{"formula": "Pb5RuSn3", "sg": "Amm2", "xc": "r2SCAN", "average nearest-neighbor distance for lead atoms [Å]": 2.936}